DFT results

At the RPBE level, the (111) surface of L12 Fe₃Ga shows an adsorption energy of S by RPBE of -1.68 eV.